Simulation summary

## Ru2ZnAl3(110) [P4/mmm, No. 123], d_slab = 8.8 Å
r2SCAN-L results
remark: doubtful: it includes the strain energy of another functional's geometry
surface energy: 1.6 J/m²

## SrGeF6 [R-3], neutral Cu interstitial, 32-atom cell, from the pure elements
HSE results
remark: doubtful: it includes the strain energy of another functional's geometry
formation energy: 2.7 eV